Computed values

1. intermetallic Ba9LaAu4Bi2 in No. 1, closely spaced impurity pair: DFT (PBEsol) theoretical ε(lowest unoccupied) − ε(highest occupied) 0.000 eV
2. In3N2P in P1, Ge substituting for N (site 3 of 4), 1 in 8: r²SCAN0 theoretical ε(lowest unoccupied) − ε(highest occupied) 0.000 eV
3. 21R-silicon carbide, carbon-site sulfur (site 6 of 7), 14.3% S substitution: PBEsol+D3(BJ) theoretical ε(lowest unoccupied) − ε(highest occupied) 0.000 eV
4. antiperovskite Ca3SnO in Pm-3m: r²SCAN+D3(BJ) theoretical ε(lowest unoccupied) − ε(highest occupied) 0.109 eV
5. In4N2PAs in No. 111, neutral indium vacancy, periodic cell with 32 atoms: OFR2 theoretical ε(lowest unoccupied) − ε(highest occupied) 0.000 eV
6. Ga3P2As in P63mc, neutral P vacancy (site 1 of 2), 36-atom cell: M08-SO theoretical ε(lowest unoccupied) − ε(highest occupied) 0.000 eV, maximum local spin moment 0.155 Bohr magnetons
7. Ga5Al3As4Sb4 in No. 8: DFT (PBEsol) theoretical ε(lowest unoccupied) − ε(highest occupied) 0.032 eV
8. ZrI3 (zirconium triiodide) in No. 193, iodine-site tellurium, 5.56% Te substitution: rVV10 theoretical ε(lowest unoccupied) − ε(highest occupied) 0.000 eV
9. lead tin selenide Pb3SnSe4 in No. 139, neutral selenium vacancy (next to 5 Pb and 1 Sn), periodic cell with 32 atoms: HSE06 hybrid DFT theoretical ε(lowest unoccupied) − ε(highest occupied) 0.000 eV
10. Be2SnSiAs4 in No. 82, arsenic-site bismuth, 12.5% Bi substitution: DFT (PBEsol) theoretical ε(lowest unoccupied) − ε(highest occupied) 0.182 eV
11. AgGaP2Se6 in No. 163, gallium-site tin, sublattice concentration 1/4: rVV10 theoretical ε(lowest unoccupied) − ε(highest occupied) 0.000 eV
12. potassium iridium sulfide KIrS2 in No. 166, neutral potassium vacancy, periodic cell with 28 atoms: HSE06 hybrid DFT (remark: doubtful: a missing or small moment may come from starting with too little spin, or none) theoretical ε(lowest unoccupied) − ε(highest occupied) 0.000 eV
13. 2H-tungsten diselenide, tungsten-site rhodium, 12.5% Rh substitution: HSE06+D3(BJ) theoretical ε(lowest unoccupied) − ε(highest occupied) 0.000 eV
14. SnGe12Si3 in P3m1, As substituting for Si (site 2 of 3), 1 in 9: DFT (PBEsol) theoretical ε(lowest unoccupied) − ε(highest occupied) 0.000 eV
15. Mn3Al9Si in P63/mmc, V substituting for Mn, 1 in 6: r²SCAN0 (remark: doubtful: the moment doesn't fit the electron count, so bands are partly filled on this k-mesh) theoretical ε(lowest unoccupied) − ε(highest occupied) 0.000 eV, total spin magnetic moment of the cell 6.503 Bohr magnetons, maximum local spin moment 2.713 Bohr magnetons
16. PdSi3P4 in No. 121, silicon-site bismuth (site 2 of 2), sublattice concentration 1/12: MS2 theoretical ε(lowest unoccupied) − ε(highest occupied) 0.000 eV